At the spin-polarized r2SCAN+rVV10 on geometries relaxed without spin level, a shorted PbTiO$_{3}$ FeCAP (P4mm phase, (001) orientation) with RuO$_{2}$-terminated SrRuO$_{3}$(001) on both sides (17 cation planes thick, ending in PbO, cubic perovskite SrRuO3 strained to fit the film, abrupt single-domain model, with La in place of all the outermost cations at its top interface, polarized away from the top interface, reached by spontaneous reversal from the opposite polarity) (remark: the same calculation in HSE06 missed its lab check; sensitive to spin; carriers spilled into the film in r2SCAN+rVV10, so barriers and fields reflect a pinned band edge, not the interface) shows an electron barrier (interface that the polarization points away from) of 0.63 eV, an electron barrier (interface that the polarization points toward) of -0.11 eV, a hole barrier (interface that the polarization points away from) of 1.38 eV and a hole barrier (interface that the polarization points toward) of 2.12 eV.
At the DD-r2SCAN level, P on Se's site in zinc-blende ZnSe (F-43m) (in its lowest form at each charge) (remark: not checked against measurements) shows an isotropic principal value of the elastic dipole (positive if it expands the crystal) (charge -1, Fermi level at the valence band top) of -2.1 eV.
At the r2SCAN+rVV10 level, a loss peak (mostly the antisymmetric deformation of CH3 bonded to Si) in the infrared difference spectrum (after less before, reacting groups only, field normal to the surface, 20 cm-1 line width) of the step O-SiMe3* + SiCl4 → O-SiCl3* + SiMe3Cl (earlier: SiMe3(NMe2) binds at O-H and loses NMe2 as HNMe2) on (101)-oriented alpha-cristobalite SiO$_{2}$ with 4.9 Q3 Si-OH surface sites per nm² (cell area 1.6 nm²) (remark: such values missed their lab check in r2SCAN+rVV10; the product may have lower forms) shows a harmonic wavenumber of 1464 cm-1.
At the r2SCAN level, cleavage through a sheet of interstitial N in the (100) plane of Mo (Im-3m) (2.52 N per nm² or 1 per 4 primitive cells of the plane, neutral cell, cut between atomic planes 1.58 Å apart, with N on the relaxed surface after cleaving) (remark: r2SCAN probably overstates the clean faces' magnetism) shows a Bader charge of N of -1.43 e, a shortest N-Mo distance of 2.115 Å and a height of N above the outermost host atom of 0.53 Å.
According to r2SCAN+rVV10, a 5-atom Bi cluster on the bare ZrN(100) surface (lowest in energy among the heaped or upright isomers) (remark: the program warned about an electronic state) has a shortest Bi-Bi distance within the cluster of 3.12 Å, a shortest distance to a surface N atom of 2.88 Å, a net Bader charge on the cluster of -1.58 e, a net Hirshfeld spin moment on the cluster of 0.0 μB and an adhesion energy against the free cluster frozen in this shape (positive if bound) of 6.87 eV.
At the r2SCAN level, an O atom (bonded to 2 In and 2 Zn; 3.79 Å from the defect) at an O vacancy with one H 2.4 Å away (charge -1; as H on metal; the missing O was bonded to 2 In, 1 Ga and 1 Zn; the metals nearest to the vacant site are In at 1.5 Å, In at 1.8 Å, Zn at 2.6 Å, Ga at 2.9 Å and Zn at 3.7 Å) in amorphous In-Ga-Zn oxide (In:Ga:Zn = 5:1:3) (remark: such values missed their lab check; a learned potential made the glass; it may ionize in a larger cell; metals trap two of the electrons, and in HSE06 such forms are almost never as stable as charge +1) shows a quadrupole coupling C_Q of ¹⁷O of -2.36 MHz and a field-gradient asymmetry η of 0.76.
According to optB88-vdW//rev-vdW-DF2, the reaction IrCp(CO)2* → IrCp(CO)* + CO* on Ir(211) precovered with 7.7 CO per nm² (1.82 nm² cell) (remark: the same calculation in rev-vdW-DF2 missed its lab check on clean surfaces' barriers; an adsorbate's ring lies on the surface, and has nearly left its metal; an adsorbed state may be short-lived) has an activation barrier from the adsorbed reactant of 0.07 eV.
According to BEEF-vdW on rev-vdW-DF2 geometries, an ordered monolayer of the silanetriol C4H12O3Si (O-H* + R-Si(OH)3 → O-Si(OH)2R* + H2O, R = butyl) on hydroxylated m-HfO$_{2}$($\bar{1}$11), 2.3 terminal OH nm⁻² and 2.3 bridging OH nm⁻² (2.29 molecules/nm², 1 per cell) (remark: not checked against measurements; the silanes aren't cross-linked; protons moved, so the layer isn't quite the equation's product; includes a rearrangement of the surface) has a reaction energy per molecule (from the uncoated surface and the gas, negative if favourable) of -1.41 eV.
At the PBEsol level, diffusion of tungsten along the Σ3 (111)[1$\bar{1}$0] symmetrical tilt grain boundary in face-centered cubic rhodium (remark: the same calculation in r2SCAN missed its lab check) shows a segregation energy from its most stable site in bulk Rh (negative if bound) of -0.07 eV.
At the HSE06 on r2SCAN geometries level, an In atom (neighbours O at 2.05, 2.12 and 2.15 Å; nearest metal Zn at 3.04 Å; 3.51 Å from the defect) with the most spin in its sphere at an O vacancy holding one H (charge 0; as H on metal; the missing O was bonded to 1 Ga and 2 Zn; nearest metals Ga at 1.7 Å, Zn at 2.8 Å, Zn at 2.8 Å, In at 3.0 Å and In at 3.6 Å) in amorphous InGaZnO4 of low density (4.75 g/cm³) (remark: a learned potential made the glass; this form is never the stable one in HSE06) shows a net s spin on the atom (in its PAW sphere) of 0.247 electrons, a net p spin on the atom (in its PAW sphere) of 0.106 electrons and a net d spin on the atom (in its PAW sphere) of -0.002 electrons.
At the RPBE//r2SCAN+rVV10 level, the removal of one surface atom as AlCl3(g) on chlorine-modified α-Al$_{2}$O$_{3}$(0001) (2.9 O/nm² of the bare surface replaced, each by 2 Cl) (1.37 nm² surface cell) (remark: not checked against measurements; a rebuilt layer, which a real surface needn't reach; an upper bound) shows a removal energy (at the easiest site found, with any ligands taken from the surface) of 3.56 eV.
According to r2SCAN+rVV10, the reaction BH2* → BH* + H* (decomposition of an adsorbed fragment; the group's H moves to a surface C atom that is bonded to its site) at two bonded surface atoms (C-BH2 and bare C) on otherwise H-covered diamond(110) (1.07 nm² cell) (remark: this method missed its lab check on barriers; other bonds change too; the surface rearranged as it relaxed) has an activation barrier of 1.24 eV and a reverse barrier of 1.03 eV.
At the r2SCAN + T-matrix and Boltzmann transport level, Si-site Er in 4H-silicon carbide (quasicubic silicon position in the 4H lattice, net charge +1, 2 unpaired e⁻, defect conc. 1 x 10^20 cm^-3, free-carrier scattering not included) (remark: this method missed its lab check on dopants that give free carriers; the defect's scattering is probably a little low; leaves out scattering by the defect's spin or reorientation; rough, as its electronic state depends on the k-points; sensitive to a small gap between the defect's levels) shows a lattice thermal conductivity at 300 K (perpendicular to c) of 126 W/(m K) and a lattice thermal conductivity at 300 K (along c) of 115 W/(m K).
According to r2SCAN+rVV10, the band of the antisymmetric C-H stretch of CH3 bonded to N (the lower in wavenumber of 2 such; 2 modes per cell) at the reacting site after the step SiMe3(NMe2) → SiMe3* + NMe2* on bare (110) surface of GaAs (cell area 1.4 nm²) (remark: the product may have lower forms) has a harmonic wavenumber of the band's lowest mode of 2948 cm-1 and a harmonic wavenumber of the band's highest mode of 2968 cm-1.
According to PBEsol, a single Ta adatom on 1.5% biaxially tensile-strained W(110) (remark: not checked against measurements) has a hopping diffusion barrier in the easiest direction of 0.779 eV.
According to HSE06, the complex formed by Ga-site Sc and a Ga vacancy defect in wurtzite gallium nitride (ground-state structure at each charge state q) (remark: the spin is unsure; not checked against measurements) has a lowest principal value of the elastic dipole (positive if it expands the crystal) (charge 0) of 7.5 eV, a middle principal value of the elastic dipole (positive if it expands the crystal) (charge 0) of 13.1 eV and a highest principal value of the elastic dipole (positive if it expands the crystal) (charge 0) of 13.1 eV.
At the r2SCAN on HSE06 geometries level, the complex formed by Bi at a substitutional site and Pt at a substitutional site in diamond cubic silicon (charge 0, spin 1/2, about Cs symmetry, nucleus: Si with 4 Si at 2.34 to 2.36 Å, 3.61 Å from the atom with the most spin, mean of 2 alike) (remark: the ground state is unsure; the isotropic part lacks core polarization) shows an isotropic ²⁹Si hyperfine coupling a of -15.9 MHz and an axial ²⁹Si hyperfine coupling b (A∥ = a + 2b) of -2.41 MHz.
At the r2SCAN level, H interstitial in amorphous In-Hf-O (In:Hf = 5:1) (q = +1, hydroxyl, d(O–In) = 2.19, 2.28 Å, d(O–Hf) = 2.23 Å, d(H···O) = 1.89 Å to the next O) (remark: a learned potential made the glass; this method's wavenumbers just missed their lab check) shows a harmonic O-H stretch wavenumber of 3410 cm-1, a O-H bond length of 0.981 Å and a Bader charge of H of 0.61 e.
At the r2SCAN level, Ge on La's site next to Si on La's site in hexagonal La2O3 (P-3m1) (charge 0, C1 but nearly Cs symmetry, local vibrational mode: the 2nd highest of 4 found about its light atoms) (remark: its lab check passed, but had no case like this) shows a harmonic wavenumber of 821 cm-1 and a harmonic wavenumber (³⁰Si in place of ²⁸Si at the defect's Si) of 808 cm-1.
At the CCSD(T)//ωB97X-D3(BJ) level, the gas-phase dissociative ionization e⁻ + Ta(NEt)I3 → Ta(NEt)I2⁺ + I + 2 e⁻ (remark: not checked against measurements) shows a thermochemical threshold energy at 0 K of 10.83 eV.
According to RPBE//rev-vdW-DF2, the (0001) facet of Ti$_{5}$Si$_{3}$, Si/Ti-terminated, with adsorbed SiCl (surface cell area 1.44 nm²) (remark: not checked against measurements; at best metastable in rev-vdW-DF2) has a mean formation energy per adsorbate (6.9 per nm², against SiH4(g), HCl(g) and H2(g)) of -0.84 eV and a mean formation energy per adsorbate (9.0 per nm², against SiH4(g), HCl(g) and H2(g)) of -0.67 eV.
According to HSE06 on r2SCAN geometries, an O atom (neighbours Ga at 1.84 Å (which has 4 O), Ga at 1.89 Å (5 O), Ga at 2.13 Å (5 O); 2.47 Å from the defect) at an O vacancy with one H 2.9 Å away (charge -1; as H on metal; the missing O was bonded to 3 Ga; the metals nearest to the vacant site are Ga at 1.3 Å, Ga at 1.6 Å, Ga at 2.6 Å, Ga at 3.5 Å and Ga at 3.5 Å) in amorphous Ga2O3 (remark: such values missed their lab check; a learned potential made the glass; metals trap two of the electrons) has a quadrupole coupling C_Q of ¹⁷O of -3.10 MHz and a field-gradient asymmetry η of 0.85.
At the LC-ωPBE-D3(BJ)/SMD//B3LYP-D4 level, silicon–carbon bond rupture by F⁻ together with NH$_{4}$⁺ in water for the Si(OH)$_{2}$F–CH$_{3}$ cluster representing a low-k organosilicate (associative route in 1 M pre-associated etchant with 3 extra explicit solvent waters) (remark: this method missed its lab check) shows a Gibbs energy of the reactant complex relative to the separated reactants (25 °C) of 12.6 kJ/mol, a Gibbs energy of the first transition state relative to the separated reactants (Si-F forms, 25 °C) of 40.3 kJ/mol, a Gibbs energy of the intermediate relative to the separated reactants (adduct, 25 °C) of 27.4 kJ/mol, a Gibbs energy of the second transition state relative to the separated reactants (Si-C breaks and H transfer, 25 °C) of 180.6 kJ/mol and a Gibbs energy of the product complex relative to the separated reactants (25 °C) of -79.0 kJ/mol.
According to r2SCAN-D4//ωB97X-D3(BJ), an intermediate of the gas-phase ligand exchange AlH(CH3CH(CH3)O)(CH3) + BH3 → AlH2(CH3CH(CH3)O) + BH2CH3 (singlet, with both the reactant and the product bonds) (remark: not checked against measurements) has an enthalpy at 298 K relative to the separated reactants of -136.6 kJ/mol.
At the RPBE//rev-vdW-DF2 level, the bond scission of adsorbed CH$_{3}$CCH$_{2}$N(CH$_{3}$)CH$_{3}$ that gives N(CH$_{3}$)$_{2}$* and CH$_{3}$CCH$_{2}$* on the Al-terminated (10$\bar{1}$1) surface of Ni$_{2}$Al$_{3}$ (remark: not checked against measurements) shows a reaction energy (each species adsorbed separately) of -0.65 eV.
According to r2SCAN on HSE06 geometries, Ga on Zr's site next to N on O's site in monoclinic ZrO2 (P21/c) (charge +3, spin 1/2, on the O site with 3 Zr at a mean 2.09 Å, about C1 symmetry, nucleus: Zr with 7 O at 2.07 to 2.31 Å, 3.26 Å from the atom with the most spin) has a quadrupole coupling eQVzz/h of ⁹¹Zr of -44.6 MHz and a net spin on the atom (in its Voronoi cell) of 0.013 electrons.
At the r2SCAN ΔSCF on r2SCAN+rVV10 geometries level, an O atom (bonded to C and Si; one of 2 alike) of intact adsorbed Si(OEt)4 on bare (0001) face of beta-Si$_{3}$N$_{4}$ (adsorbate coverage of 0.67 per nm²) (remark: its lab check passed, but had no case like this; the surface is metastable, as it has a lower form; partly dissociated, with a bond stretched by over 18%) shows a core-level O 1s binding energy (from the vacuum level of the adsorbate-free surface, calibrated to one measured line) of 537.82 eV.
According to PBEsol on r2SCAN+rVV10 geometries, a freestanding Hf$_{0.5}$Zr$_{0.5}$O$_{2}$ membrane with (100) faces and 6 cation layers, derived from the polar oIII polymorph (Pca2_1) (c-axis polar, Hf and Zr planes alternating, (1×2) cell, no adsorbates, 1 Mg substituted for Hf and 1 O vacancy in each 51 Å² cell, dopants in the cation layer just below the surface at the face of lower vacuum level before doping) (remark: the same calculation in r2SCAN+rVV10 missed its lab check; the doped film is only metastable with the dopants in the middle; includes a rearrangement of a face with the dopants in the middle) has a segregation energy from the film's middle (negative if favorable) of -0.610 eV per Mg.
At the r2SCAN-D4//ωB97X-D3(BJ) level, gaseous SbH2(NHtBu) (name: (tert-butylamido)dihydridoantimony) (remark: not checked against measurements) shows a vertical ionization energy of 8.24 eV.
According to HSE06 (relaxed in HSE06), interstitial H in amorphous In2O3 (in cells of 150 atoms) (150-atom sample no. 4, Fermi level at the conduction band minimum, against ½H2) (remark: a learned potential made the glass; the activation energy is too high, to judge by measurements on In-Ga-Zn oxides) has a lowest formation energy plus long-range migration barrier (charge +1) of -0.39 eV.
At the r2SCAN ΔSCF on r2SCAN+rVV10 geometries level, a surface Ti atom (bonded to 6 O; 1.5 Å below the adsorbate-free surface's top heavy atom) beside intact adsorbed Hf(OMe)4 on hydroxylated anatase TiO$_{2}$(001) surface (4.7 terminal OH/nm²) (adsorbate coverage of 0.78 per nm²) (remark: its lab check passed, but had no case like this; the real surface's full reconstruction is left out; less sure for a transition metal in a compound) shows a core-level Ti 2p3/2 binding-energy shift (relative to the substrate's own line) of -0.04 eV, an initial-state part of the Ti 2p3/2 shift (relative to the substrate's own line) of -0.23 eV and a final-state (screening) part of the Ti 2p3/2 shift (relative to the substrate's own line) of 0.19 eV.
At the r2SCAN level, a Ga atom (bonded to 5 O; 3.57 Å from the defect) at an O vacancy (charge +2; the missing O was bonded to 3 Ga and 1 Zn; nearest metals Ga at 2.1 Å, Ga at 2.3 Å, Ga at 2.3 Å, Zn at 2.4 Å and Ga at 3.0 Å) in amorphous phase of In-Ga-Zn-O with 1:3:2 cation stoichiometry (remark: not checked against measurements; a learned potential made the glass; without the cell's charged background, about 0.2 eV higher per unit of positive charge; with the core hole its sign may differ) shows an initial-state Ga 1s binding-energy shift (relative to its element's mean in the defect-free film) of 0.17 eV and an initial-state Ga 1s binding-energy shift (relative to the same atom without the defect) of 0.13 eV.